DFT results

compound & space group & system & theory & result \\
\hline
triclinic NaHg₂GaS₄ & P1 & - & optB88-vdW & conduction-band effective mass 0.11 m0 \\
Li3ScAs2 & P-3m1 & - & r²SCAN+SOC & formation energy per atom -1.07 eV/atom \\
tetragonal AuGaTe₂ & I4̄2d & - & r2SCAN & elastic stiffness coefficient c44 28.23 GPa; polycrystalline Poisson's ratio ν (Hill average) 0.325; aggregate compressional wave velocity VP 3.383 km s⁻¹; polycrystalline transverse sound velocity 1.721 km s⁻¹; θD^el 184.8 K \\
monoclinic ferrous sulfate & C2/c & in the CuSO₄ lattice & HSE06 & onset energy of strong light absorption (abs. coeff. 10/μm) 4.043 eV; power reflection coefficient at 589 nm 8.260 %; optical constant n at 589 nm 1.807; imaginary part of the refractive index at 589 nm 0.000; optical constant n at 193 nm 1.685; imaginary part of the refractive index at 193 nm 0.004 \\